{"compound": "near-interface V_N, Si3N4 on the polar faces of Al0.25Ga0.75N", "system": "3.7 Å into the amorphous Si3N4 from interface 2, the N face, (000-1), of Al0.25Ga0.75N against Si3N4, at a site bonded to 3 Si", "method": "HISS", "remark": "one site in one model; a metastable level in HSE06; the glass itself may hold the carrier; the same calculation in HSE06 missed its lab check", "transition level above valence band of Al0.25Ga0.75N (+2/+1) [eV]": 0.78}
{"compound": "H transfer from N2H4* to hfac* to form Hhfac* and NH2NH* on the Cu(111) surface", "system": "Hhfac: hexafluoroacetylacetone (enol), hfac: hexafluoroacetylacetonate", "method": "harmonic transition-state theory on optB88-vdW//rev-vdW-DF2", "remark": "the same calculation in rev-vdW-DF2 missed its lab check on barriers; a lower minimum lies just before the saddle", "log10 of the forward rate constant in s⁻¹ (200 °C, per site at unit coverages)": 7.9, "log10 of the forward rate constant in s⁻¹ (300 °C, per site at unit coverages)": 8.5, "log10 of the forward rate constant in s⁻¹ (400 °C, per site at unit coverages)": 8.9}
{"compound": "SiC", "space_group": "P63mc", "system": "P on C's site at the quadruple Shockley stacking fault (4,4) on (0001), 4H polytype, Zhdanov numbers counted towards the Si face, charge +1", "method": "r2SCAN (VASP)", "remark": "not checked against measurements; uncertain by about 0.01 eV from the potential step across the fault", "segregation energy (on the site nearest the fault plane, negative if bound, from the bulk's cubic site, from the side of the polar fault on which the guest's energy is lower) [eV]": 0.143, "segregation energy (on the lowest site near the fault, negative if bound, from the bulk's cubic site, from the side of the polar fault on which the guest's energy is lower) [eV]": 0.098}
{"compound": "cubic diamond (C)", "system": "Ni at a substitutional site (Ni_C), net spin 2 μB at charge 0 and 3 μB at charge -1", "method": "HSE06", "remark": "the spin is unsure; such energies were too low in their lab check", "vertical emission energy if radiative (electron capture at charge 0) [eV]": 2.53, "vertical photoionization energy (electron release from charge -1) [eV]": 2.93, "vertical emission energy if radiative (hole capture at charge -1) [eV]": 2.36, "vertical photoionization energy (hole release from charge 0) [eV]": 2.77}
{"compound": "La on Al's site in a stack of amorphous Al2O3 between Mo(110) electrodes", "system": "2.7 Å from the electrode's outer plane at interface 1, at a site bonded to 4 O, 8.9×10¹³ per cm²", "method": "HSE06", "remark": "one site in one model; includes a wider rearrangement of the stack; a hybrid's energy for a metal is a doubtful reference; not checked against measurements", "formation energy at the electrode's Fermi level (against double hcp La and fcc Al) [eV]": -0.29}
{"compound": "gas-phase dissociative ionization e⁻ + GaMe2(iPr) → GaMe2⁺ + iPr + 2 e⁻", "method": "CCSD(T)//ωB97X-D3(BJ)", "remark": "not checked against measurements", "thermochemical threshold energy at 0 K [eV]": 8.87}
{"compound": "α-Al2O3", "system": "Ge incorporated on the Al sublattice (Ge_Al), charge -1, atom: O with 3 Al at 1.79 to 1.90 Å and 1 Ge at 2.08 Å, 2.1 Å from the defect", "method": "r2SCAN", "Bader charge of O (ground state) [e]": -1.61, "change in the Bader charge of O (from the perfect crystal) [e]": 0.07}
{"compound": "a shorted capacitor of wurtzite Al0.67Sc0.33N (0001) between Al(111) electrodes", "system": "8 cation planes thick, ordered alloy with zigzag chains of the rarer cation, fcc Al strained to fit the film, abrupt single-domain model, with 1/3 N removed and 1/3 O added for each outermost cation at its top interface, at the bottom electrode", "method": "r2SCAN+rVV10", "remark": "this method missed its lab check; an electrode reconstructed; includes any change in the interface's bonding", "change in the electron barrier on polarization switching (pointing away from the electrode minus toward it) [eV]": -0.20, "change in the electron barrier on polarization switching (pointing away from the electrode minus toward it, scaled to a thick film) [eV]": -0.20, "effective screening length [Å]": -0.008}